Within r²SCAN+rVV10, C18H28Br2O2 (P-1) is found to have a computed min. direct gap of 3.55 eV.